DFT results

## Si(111), with one H on each top Si atom, then modified (H replaced by Br: 2.6 per nm²), recoil ejection of SiBr from the surface, kick along the outward normal to the group SiBr as a whole, which has 3 Si-Si bonds to the surface and whose Si lies 2.25 Å below the highest atom, 1.15 nm² cell at 0 K, one trajectory after a recoil of 18.73 eV
r²SCAN molecular dynamics results
kinetic energy of the SiBr along the normal (at 9.1 fs): 17.82 eV
kinetic energy of the SiBr along the normal (at 18.58 fs): 15.61 eV
kinetic energy of the SiBr along the normal (at 28.37 fs): 13.32 eV
kinetic energy of the SiBr along the normal (at 38.53 fs): 11.91 eV
kinetic energy of the SiBr along the normal (at 50.91 fs): 10.77 eV
kinetic energy of the SiBr along the normal (at 62.08 fs): 9.82 eV